Within r2SCAN+rVV10, trigonal Na₂N₂H₁₈B₁₂ (P-3m1, trigonal) is found to have a mean net atomic charge of Na from Bader analysis of 0.90 e, a mean net atomic charge of B from Bader analysis of 0.50 e, a mean net atomic charge of N from Bader analysis of -1.17 e and a mean net atomic charge of H from Bader analysis of -0.30 e.
orthorhombic CuNi₂ (Immm, orthorhombic) was studied in r2SCAN, where its mean net atomic charge of Ni from Bader analysis equals -0.01 e and its mean net atomic charge of Cu from Bader analysis equals 0.02 e.
Within r2SCAN+rVV10, Rb2CeAg2Se4 (C2/m) is found to have a mean net atomic charge of Rb from Bader analysis of 0.80 e, a mean net atomic charge of Ag from Bader analysis of 0.22 e, a mean net atomic charge of Ce from Bader analysis of 1.84 e and a mean net atomic charge of Se from Bader analysis of -0.97 e.
Within r2SCAN+rVV10, monoclinic Bi₄InMg₅ (C2/m, monoclinic) is found to have a mean net atomic charge of Mg from Bader analysis of 1.49 e, a mean net atomic charge of In from Bader analysis of 0.40 e and a mean net atomic charge of Bi from Bader analysis of -1.96 e.
Within r2SCAN, orthorhombic ThP₇ (thorium heptaphosphide) (P2₁2₁2₁, orthorhombic) is found to have a mean net atomic charge of Th from Bader analysis of 2.10 e and a mean net atomic charge of P from Bader analysis of -0.30 e.
tetragonal Ga₃Ir₄ScY₂ (P-4m2, tetragonal) was studied in r2SCAN, where its mean net atomic charge of Y from Bader analysis equals 1.84 e, its mean net atomic charge of Sc from Bader analysis equals 1.54 e, its mean net atomic charge of Ir from Bader analysis equals -1.51 e and its mean net atomic charge of Ga from Bader analysis equals 0.27 e.
rhombohedral Np₃YTl₄S₈ (R-3m, rhombohedral) was studied in r2SCAN+rVV10, where its mean net atomic charge of Tl from Bader analysis equals 0.60 e, its mean net atomic charge of Y from Bader analysis equals 2.00 e, its mean net atomic charge of Np from Bader analysis equals 1.86 e and its mean net atomic charge of S from Bader analysis equals -1.25 e.
hexagonal InAuAg₆ (P-6m2, hexagonal) was studied in r2SCAN, where its mean net atomic charge of Ag from Bader analysis equals -0.01 e, its mean net atomic charge of Au from Bader analysis equals -0.37 e and its mean net atomic charge of In from Bader analysis equals 0.44 e.
Within r2SCAN+rVV10, C8H12O2S (P21) is found to have a mean net atomic charge of C from Bader analysis of -0.06 e, a mean net atomic charge of H from Bader analysis of 0.05 e, a mean net atomic charge of O from Bader analysis of -1.39 e and a mean net atomic charge of S from Bader analysis of 2.64 e.
Within r2SCAN+rVV10, tetragonal EuSrH₂I₂ (P4mm, tetragonal) is found to have a mean net atomic charge of Sr from Bader analysis of 1.51 e, a mean net atomic charge of Eu from Bader analysis of 1.45 e, a mean net atomic charge of H from Bader analysis of -0.73 e and a mean net atomic charge of I from Bader analysis of -0.75 e.
Within r2SCAN+rVV10, monoclinic YCs₄I₇ (C2/m, monoclinic) is found to have a mean net atomic charge of Cs from Bader analysis of 0.83 e, a mean net atomic charge of Y from Bader analysis of 1.97 e and a mean net atomic charge of I from Bader analysis of -0.76 e.
cubic Laves phase Pd₂Eu was studied in r2SCAN, where its mean net atomic charge of Eu from Bader analysis equals 1.26 e and its mean net atomic charge of Pd from Bader analysis equals -0.63 e.
Within r2SCAN, Mg2Ga3 (P4/mbm) is found to have a mean net atomic charge of Mg from Bader analysis of 1.54 e and a mean net atomic charge of Ga from Bader analysis of -1.03 e.
orthorhombic Fe₅Hf₂B₄ (Fmmm, orthorhombic) was studied in r2SCAN, where its mean net atomic charge of Hf from Bader analysis equals 1.75 e, its mean net atomic charge of Fe from Bader analysis equals -0.08 e and its mean net atomic charge of B from Bader analysis equals -0.78 e.
Within r2SCAN, ZrAu8 (I4/mmm) is found to have a mean net atomic charge of Zr from Bader analysis of 1.94 e and a mean net atomic charge of Au from Bader analysis of -0.24 e.
Within r2SCAN+rVV10, triclinic Np₃LiCs₂S₈ (P1, triclinic) is found to have a mean net atomic charge of Cs from Bader analysis of 0.84 e, a mean net atomic charge of Li from Bader analysis of 0.91 e, a mean net atomic charge of Np from Bader analysis of 2.04 e and a mean net atomic charge of S from Bader analysis of -1.09 e.